Computed values

WC predicts that KScHg2F8 [Cm] has a direction-averaged hole mass m<sub>h</sub> (harmonic mean) of 2.748 m0.

rSCAN predicts that Pb6SnTe7 [R-3] (remark: doubtful) has a direction-averaged hole mass m<sub>h</sub> (harmonic mean) of 0.094 m0.

In experiments on Te (P3121), the hole mass is 0.19 m_e (density-of-states). DFT (PBE) gives trigonal Te [P3<sub>1</sub>21, #152] (remark: doubtful: the gap is so narrow that the bands may be inverted) a direction-averaged hole mass m<sub>h</sub> (harmonic mean) of 0.107 m0.

Measurements on C (diamond, Fd-3m) at ambient pressure find a hole mass of 1.1 m_e (300 K). DFT (PBE) predicts that C [Fd-3m, #227] (at p = 6 GPa) has a direction-averaged hole mass m<sub>h</sub> (harmonic mean) of 0.344 m0.

TPSS gives Cu<sub>3</sub>In<sub>2</sub>AlO<sub>6</sub> [C2/m, #12] (at p = 12 GPa) (remark: doubtful) a direction-averaged hole mass m<sub>h</sub> (harmonic mean) of 2.463 m0.

PBE+D3 predicts that In<sub>5</sub>GaAs<sub>2</sub>P<sub>4</sub> [P1, #1] (-3% strain applied along the [010] axis) has a direction-averaged hole mass m<sub>h</sub> (harmonic mean) of 0.101 m0.

TASK gives Mo<sub>2</sub>SeTe<sub>3</sub> [P-3m1, #164] (P-3m1 site ordering, fraction of unlike pairs = 20%) a direction-averaged hole mass m<sub>h</sub> (harmonic mean) of 1.037 m0.

PBE+D4 predicts that MgCdZn<sub>3</sub>S<sub>5</sub> [R3m, #160] has a direction-averaged hole mass m<sub>h</sub> (harmonic mean) of 0.548 m0.